Computed values

Ta(CH$_3$)$_2$Cl$_3$ + HCl → Ta(CH$_3$)Cl$_4$ + CH$_4$ (gas-phase protonolysis) was studied in ωB97X-D3(BJ), where its Ta-Cl distance (new bond in the first product) equals 2.28 Å, its Ta-Cl Mayer bond order (new bond in the first product) equals 1.19, its Hirshfeld charge on the Ta in the first product equals 0.63 e, its H-C distance (new bond in the second product) equals 1.10 Å and its H-C Mayer bond order (new bond in the second product) equals 1.00.